First-principles data

AgZn2Al [R3m] was studied in r2SCAN meta-GGA, where its D$_{calc}$ equals 7.11 g/cm3, its E$_{coh}$ equals 2.34 eV per atom and its total density of states (TDOS) at E$_F$ equals 0.269 per eV per atom.

Within r2SCAN+rVV10, Cs2AgGaBr4Cl2 [I4/mmm] is found to have a D$_{calc}$ of 4.69 g/cm3, a ΔE vs. competing phases of 44 meV per atom and an E$_{coh}$ of 3.07 eV per atom.

Li$_3$Cd [Pm-3m] was studied in r2SCAN meta-GGA, where its magnetization M equals 0.00 μB per atom.

Zn$_3$InAlO$_6$ [R3m] was studied in Boltzmann equation in r2SCAN, where its wave-like tunneling fraction of the lattice thermal conductivity at room temperature from the Boltzmann transport equation with r2SCAN equals 0.89 %, its max/min LTC anisotropy at room temperature (DFT-r2SCAN + BTE) equals 2.04, its r2SCAN BTE phonon thermal conductivity κ$_{ph}$ in the direction of poorest heat conduction at room temperature equals 15.01 W/m·K, its mean relative phonon linewidth at room temperature (BTE, r2SCAN) equals 1.02 % and its lattice thermal conductivity (κ$_{xx}$ + κ$_{yy}$ + κ$_{zz}$)/3 at room temperature (r2SCAN, BTE) equals 25.37 W/m·K.

NbVO5 [P4/n] was studied in r2SCAN+U, where its calculated energy gap equals 2.27 eV.

The (10-2) surface of MgBe4S5 [P21] was studied in r2SCAN+rVV10, where its ionisation energy equals 6.99 eV.

AlMoO$_4$ [C2/m] (temperature: 300, mass of: Mo, mass: 183.8) was studied in Boltzmann equation in r2SCAN, with Mo's mass set to 183.8, where its r2SCAN Boltzmann-transport lattice thermal conductivity κ$_{lat}$ at room temperature, averaged over x, y and z, with the mass of one element artificially changed equals 25.11 W/m·K, its maximum directional κ$_L$ at room temperature from the r2SCAN phonon Boltzmann transport equation with one element's mass modified equals 34.91 W/m·K, its lowest directional κ$_L$ at room temperature (r2SCAN, phonon BTE, mass of one element altered) equals 14.45 W/m·K, its ratio of maximum to minimum directional lattice thermal conductivity at room temperature from the Boltzmann transport equation with r2SCAN and an altered atomic mass for one element equals 2.42, its mean phonon thermal conductivity of the isotopically pure crystal at room temperature from the Boltzmann transport equation in r2SCAN, with the mass of one element altered equals 26.58 W/m·K and its mean phonon Γ/ω at room temperature (r2SCAN BTE, atomic mass of one species altered) equals 1.07 %.

Within Boltzmann equation in r2SCAN+rVV10, HgIn$_4$P$_4$S [R3m] is found to have a wave-like tunneling fraction of the lattice thermal conductivity at room temperature from the Boltzmann transport equation with r2SCAN of 1.34 %, a max/min LTC anisotropy at room temperature (DFT-r2SCAN + BTE) of 4.38, a r2SCAN BTE phonon thermal conductivity κ$_{ph}$ in the direction of poorest heat conduction at room temperature of 1.47 W/m·K, a mean relative phonon linewidth at room temperature (BTE, r2SCAN) of 2.07 % and a r²SCAN+rVV10 κ$_l$,avg at room temperature of 4.8 W/m·K.

Cu$_7$Ag [Pmmm] was studied in isotropic Eliashberg theory in r2SCAN, where its T$_c$ (iso. Eliashberg, r2SCAN, incl. any SOC correction) equals 0.0 K.

NdOs$_2$ [P6$_3$/mmc] was studied in r2SCAN meta-GGA, where its volume per atom equals 18.7 Å³/atom.

Ta5VRe4 [P4/mmm] (spin-orbit: if heavy) was studied in Ziman's formula (on r2SCAN's electron-phonon coupling, with PBEsol's spin-orbit correction), where its d ln ρ$_e$-ph/dT at room temperature (r2SCAN, SOC-corrected where applicable) equals 0.370 % per K.

Within r2SCAN+rVV10, Se$_2$S [C2] is found to have a heat of formation of 0.04 eV per atom.